First-principles data

Task: estimate the r2SCAN result for cubic GaSb in F-43m (uniaxial deformation normal to the (100) planes, Poisson effect suppressed).
Answer: in-plane normal stress in the [010] direction at the highest stress (tensile positive, compressive negative) 3.35 GPa, in-plane normal stress perpendicular to [010] at maximum stress (tension positive) 3.35 GPa, shortest Ga–Sb bond length at peak stress among bonds present in the unstrained crystal 2.98 Å and length of the longest original Ga–Sb bond at the stress maximum 2.98 Å

Task: estimate the PBEsol result for hexagonal Co in P63/mmc (under equibiaxial tensile strain in the (10-10) plane, relaxed along the normal) (remark: past the first instability in PBEsol).
Answer: in-plane normal stress in the [-12-10] direction at the highest stress (tensile positive, compressive negative) 16.9 GPa, in-plane normal stress perpendicular to [-12-10] at maximum stress (tension positive) 33.5 GPa, shortest interatomic distance d(Co–Co) at the highest stress for pairs that were neighbours before straining 2.37 Å and maximum Co-Co distance at maximum stress among pairs that are neighbors at zero strain 2.75 Å